SrTiSi₂O₇ (space group Cmcm)
functional: DFT (r2SCAN)
remark: without LO-TO splitting
top zone-centre optical mode: 1250 cm-1

Hg₂Cr₂O₈·H₂O (space group C2/c), n-type conduction
functional: r²SCAN + SOC
thermoelectric power (TEP) at 600 K with doping of 1e+18 per cubic centimetre: -769 μV/K
thermoelectric power (TEP) at 600 K with doping of 1e+19 per cubic centimetre: -570 μV/K
thermoelectric power (TEP) at 600 K with doping of 1e+20 per cubic centimetre: -372 μV/K
thermoelectric power (TEP) at 600 K with doping of 1e+21 per cubic centimetre: -171 μV/K

CuF₃ (copper(III) fluoride) (space group P6₃22)
functional: DFT (r2SCAN)
remark: without LO-TO splitting
top zone-centre optical mode: 531 cm-1

montebrasite (LiAl(PO₄)(OH))
functional: DFT (r2SCAN)
energy above the ground-state hull: 0.0 meV atom⁻¹
cohesive energy (E_coh): 5.34 eV atom⁻¹
mass per unit volume: 3.02 g cm⁻³
observed: density 2.99 g/cm³ (montebrasite)